Computed values

1. Ti2Pd3AlCl2 (space group I-4m2): r2SCAN+rVV10 DOS within ~0.2 eV of E_F 0.509 states/eV per atom
2. FeRuBi2O6 (space group R3), +3% biaxial strain in the (0001) plane: DFT (PBEsol) DOS within ~0.2 eV of E_F 0.642 states/eV per atom, spin polarisation in the vicinity of the Fermi level 19.11 %, max. atomic spin moment m_s 3.616 Bohr magnetons, energy relative to the unstrained structure 16.38 meV/atom, average in-plane stress (tensile positive) 7.495 GPa
3. HfVCN (space group R3m), -0.5% biaxial strain in the (0001) plane: DFT (PBEsol) DOS within ~0.2 eV of E_F 0.427 states/eV per atom, ⟨v_F⟩ 4.171 10⁵ m/s, energy relative to the unstrained structure 0.944 meV/atom, average in-plane stress (tensile positive) -2.944 GPa
4. MnCo2Ge (space group Fm-3m): r2SCAN meta-GGA DOS within ~0.2 eV of E_F 0.319 states/eV per atom, ⟨v_F⟩ 5.357 10⁵ m/s, spin polarisation in the vicinity of the Fermi level 82.81 %, G_VRH 107.9 GPa, aggregate Young's modulus Y (VRH) 277.3 GPa, single-crystal elastic constant C11 307.7 GPa